Simulation summary

Pb2RuTaO6 (space group No. 225), at 4 GPa / DFT (PBE) / net magnetic moment μ 0.10 Bohr magnetons per atom
V2Rh2Pd (space group No. 63) / DFT (PBE) / net magnetic moment μ 0.34 Bohr magnetons per atom
Y3Ni13B2 (space group No. 191), +1.5% biaxial strain in the (0001) plane / DFT (PBE) / net magnetic moment μ 0.07 Bohr magnetons per atom [measured: unstrained Y3Ni13B2 (phase not stated): saturation moment per atom = 0.0139 μB (5 K, in 5 T, weak ferromagnetism)]
Mn2ZnO3 (space group No. 71) / DFT (r2SCAN) / net magnetic moment μ 0.00 Bohr magnetons per atom